First-principles data

We ran BEEF-vdW on cadmium zinc sulfide (Cd$_6$ZnS$_7$) (R3m, No. 160) and found that its m$_e$* is 0.14 m_0. When inverse perovskite InNSc$_3$ (uniaxial strain ∥ [111]: -3%, transverse dimensions constant) is calculated with HSE (remark: without LO-TO splitting), the highest Γ-point phonon frequency is 508 cm^-1. We ran HSE on ordered In$_{0.5}$Ga$_{0.25}$Al$_{0.25}$N (R3m, No. 160) and found that its calculated band gap E$_g$ is 1.60 eV. We ran PBEsol on HSE06 bands+SOC on ordered Mg$_{0.5}$Cd$_{0.5}$S$_{0.5}$Te$_{0.5}$ (Pmm2, No. 25) (remark: doubtful) and found that its directionally averaged electron mobility at room temperature is 320.0 cm2/V·s, its electron mobility (strain-plane average, 300 K) is 311.2 cm2/V·s, its μ$_e$ at room temperature (⊥ strained plane) is 337.6 cm2/V·s, its isotropically averaged hole mobility (T = 300 K) is 53.50 cm2/V·s, its mean in-plane hole mobility at room temperature (plane of strain) is 68.01 cm2/V·s and its out-of-plane hole mobility at room temperature (normal to the strain plane) is 24.49 cm2/V·s. When magnesium zirconium arsenide (MgZr$_3$As) (Pm$\bar{3}$m, No. 221) is calculated with r²SCAN, the E$_f$ is -0.13 eV atom⁻¹. When radium strontium selenide (Ra$_3$SrSe$_4$) (Cmmm, No. 65) is calculated with r²SCAN (remark: without LO-TO splitting), the highest Γ-point phonon frequency is 143 cm^-1. When AsIn$_4$NP$_2$ (Pmm2, No. 25) is calculated with HSE03, the atomic volume is 23.4 Å³ per atom. We ran vdW-DF2 on magnesium vanadium oxide (Mg$_5$VO$_6$) (C2/m, No. 12) and found that its net magnetization is 0.25 μB/atom.